DFT results

## hexagonal MgB2(0001) grown on hexagonal LaZn5(0001)
r2SCAN+rVV10 results
work of separation: 4.00 J/m²
shortest distance across: 2.37 Å
contact potential: 2.18 eV

## orthorhombic LaOS(110) grown on cubic SrO(100)
r2SCAN+rVV10 results
work of separation: 0.820 J/m²
shortest distance across: 2.30 Å
interface dipole: 0.449 eV

## tetragonal In(110) grown on hexagonal Nb3Se4(10-10)
r2SCAN+rVV10 results
work of separation: 1.24 J/m²
shortest distance across: 2.96 Å
contact potential: 0.391 eV

## cubic SrMnO3(100) grown on tetragonal Cu2ZnSnS4(100)
r2SCAN+rVV10 results
work of separation: 0.955 J/m²
shortest distance across: 1.89 Å
interface dipole: 1.57 eV